Calculated properties

[r2SCAN+rVV10] Ge(100)-(2×1) fully covered by OH–Ge–Ge–H dimers, all oriented the same way within the row, etch step (*Ge)2(*GeH)Ge(OH) + HF(g) + H2O(g) → (*Ge)(*GeH)GeF(OH) + *GeH + H2O(g) (HF breaking the Ge-Ge back bond, with H2O as the proton's relay), at the Ge that loses its 2.44 Å bond, starting from O at 1.80 Å and Ge at 2.44, 2.45, 2.52 Å, 1.28 nm² surface cell (remark: this method missed its lab check on barriers; a higher saddle may lie on the way): activation barrier (from the adsorbed state) = 2.08 eV, transition-state energy (relative to the separated reactants) = 0.46 eV, reverse barrier (from the adsorbed products) = 1.20 eV